DFT results

rev-vdW-DF2 predicts that an ordered monolayer of the sulfonic acid C4H10O3S (R-SO3H → RSO3* + H*, R = butyl, H* on a surface anion) on adsorbate-free monoclinic HfO2(001) surface (remark: this kind of calculation missed its lab check; at one density or more, includes a rearrangement of the surface) has a surface coverage giving the lowest energy per molecule, out of 2.53 and 3.79 of 2.53 molecules/nm².
optB88-vdW on rev-vdW-DF2 geometries gives an ordered monolayer of the alcohol C12H26O (R-OH → RO* + ½ H2, R = dodecyl) on bare Cu(111) surface (remark: this kind of calculation missed its lab check) a most favourable monolayer density in terms of energy per molecule (of 3.64, 4.55 and 5.21) of 4.55 molecules/nm².